| Compound | Symmetry | System | Theory | Remark | Result |
|---|---|---|---|---|---|
| ZnSe | F-43m | 90° Shockley partial, Burgers vector 1/6⟨112⟩, line along ⟨110⟩, glide plane (111), core structure: glide set, unreconstructed, dipole array with cores 19 Å apart | dielectric-dependent r2SCAN hybrid on r2SCAN geometries | the same calculation in r2SCAN missed its lab check; the structures' cores lie at unlike spacings | core energy above that of the lowest structure in r2SCAN (mean of the Se and Zn cores) 0.005 eV/Å |
| cubic gallium monoarsenide (GaAs) | No. 216 | 60° perfect dislocation, Burgers vector 1/2⟨110⟩, line along ⟨110⟩, glide plane (111), core structure: Ga core: glide set, with a 5/7 ring and a single period; As core: glide set, with a 5/7 ring and its core atoms paired along the line, dipole array with cores 20 Å apart | HSE06 on r2SCAN geometries | the same calculation in r2SCAN missed its lab check | core energy above that of the lowest structure in r2SCAN (mean of the As and Ga cores) 0.023 eV/Å |
| cubic cadmium(II) telluride (CdTe) | No. 216 | 30° Shockley partials, Burgers vector 1/6⟨112⟩, line along ⟨110⟩, glide plane (111), core structure: glide set, unreconstructed, dipole array with cores 22 Å apart | r²SCAN | this method missed its lab check | core energy above that of the lowest structure in r2SCAN (mean of the Cd and Te cores) 0.002 eV/Å |
| AlSb | F-43m | perfect screw dislocation, Burgers vector 1/2⟨110⟩, line along ⟨110⟩, core structure: glide set, reconstructed with a double period, dipole array with cores 21 Å apart | HSE06 on r2SCAN geometries | the same calculation in r2SCAN missed its lab check; the lowest core is split in two, so its energy depends on the cell | core energy above that of the lowest structure in r2SCAN 0.047 eV/Å |